Simulation summary

compound; symmetry; method; result
monoclinic Sn₂AgLa₈; C2/m, #12; r²SCAN; DOS at the Fermi level (SOC included) 1.04 per eV per atom
tetragonal Ga₂WNb₂; P4/mbm, #127; r²SCAN; DOS at the Fermi level (SOC included) 0.27 per eV per atom
rhombohedral Sn₆AuNi; R3̄, #148; r²SCAN; DOS at the Fermi level (SOC included) 0.42 per eV per atom
orthorhombic Cu₅Pt₆Fe; Immm, #71; r²SCAN; "DOS at the Fermi level (SOC included) 0.48 per eV per atom; atomization energy per atom with SOC 4.79 eV atom⁻¹"
trigonal Fe₂AgI₆Cl₂; P3̄, #147; r2SCAN+U+rVV10; DOS at the Fermi level (SOC included) 0.46 per eV per atom
tetragonal CuBaTe₂Se₄; I4̄2m, #121; r2SCAN+rVV10; DOS at the Fermi level (SOC included) 0.43 per eV per atom
hexagonal SnDyLi; P6₃mc, #186; r²SCAN; DOS at the Fermi level (SOC included) 0.18 per eV per atom
Mn2Te3; P21/m; r²SCAN; DOS at the Fermi level (SOC included) 0.44 per eV per atom
cubic GaZnIrRh; F4̄3m, #216; r²SCAN; DOS at the Fermi level (SOC included) 0.25 per eV per atom
cubic PtCaBa₂O₆; Fm3̄m, #225; r²SCAN; DOS at the Fermi level (SOC included) 0.29 per eV per atom
TlNiUS3; Cmcm; r²SCAN; DOS at the Fermi level (SOC included) 0.28 per eV per atom
Y6Zn5Sn; Immm; r²SCAN; DOS at the Fermi level (SOC included) 0.79 per eV per atom
monoclinic IrCo₃La₈; Cm, #8; r²SCAN; "DOS at the Fermi level (SOC included) 0.72 per eV per atom; atomization energy per atom with SOC 4.32 eV atom⁻¹"
monoclinic Al₂PtPd; P2₁, #4; r²SCAN; DOS at the Fermi level (SOC included) 0.19 per eV per atom
rhombohedral ZrAm₆O₁₂; R3̄, #148; r²SCAN; DOS at the Fermi level (SOC included) 0.64 per eV per atom
monoclinic AuPt₂Ca₈; Cm, #8; r²SCAN; DOS at the Fermi level (SOC included) 0.68 per eV per atom
tetragonal Bi₃SnRh₄Sr₂; P4̄m2, #115; r²SCAN; DOS at the Fermi level (SOC included) 0.58 per eV per atom
Ti6PtTe2; P-62m; r²SCAN; DOS at the Fermi level (SOC included) 0.61 per eV per atom
Ta6VFe5; Cmmm; r²SCAN; "DOS at the Fermi level (SOC included) 0.75 per eV per atom; atomization energy per atom with SOC 6.10 eV atom⁻¹"
monoclinic RhCo₃Sb₄; P2/m, #10; r²SCAN; DOS at the Fermi level (SOC included) 0.50 per eV per atom
trigonal Sn₂AuRh; P3̄m1, #164; r²SCAN; DOS at the Fermi level (SOC included) 0.40 per eV per atom
monoclinic PaY₂K₃S₆; C2/m, #12; r2SCAN+rVV10; DOS at the Fermi level (SOC included) 0.52 per eV per atom
trigonal Mo₂WTe₄S₂; P3m1, #156; r2SCAN+rVV10; DOS at the Fermi level (SOC included) 0.07 per eV per atom
triclinic HfSc₃Y; P1̄, #2; r²SCAN; "DOS at the Fermi level (SOC included) 0.98 per eV per atom; atomization energy per atom with SOC 4.36 eV atom⁻¹"
Ta2FeCo9; P4/mmm; r²SCAN; "DOS at the Fermi level (SOC included) 0.46 per eV per atom; atomization energy per atom with SOC 5.15 eV atom⁻¹"
trigonal Ga₂Pt₂MgCa; P3̄m1, #164; r²SCAN; DOS at the Fermi level (SOC included) 0.41 per eV per atom
monoclinic Ag₄Te₂Se; C2/m, #12; r²SCAN; DOS at the Fermi level (SOC included) 0.16 per eV per atom
rhombohedral BiPt₈Sr₃; R3m, #160; r²SCAN; DOS at the Fermi level (SOC included) 0.51 per eV per atom
orthorhombic AuTi₂O; Cmcm, #63; r²SCAN; DOS at the Fermi level (SOC included) 0.63 per eV per atom
monoclinic Ni₂TaTe₂Se; P2₁/m, #11; r2SCAN+rVV10; DOS at the Fermi level (SOC included) 0.49 per eV per atom
tetragonal Au₂LaGe₂; P4/nmm, #129; r²SCAN; DOS at the Fermi level (SOC included) 0.32 per eV per atom
Ag3Au4Ge; I4/mmm; r²SCAN; DOS at the Fermi level (SOC included) 0.27 per eV per atom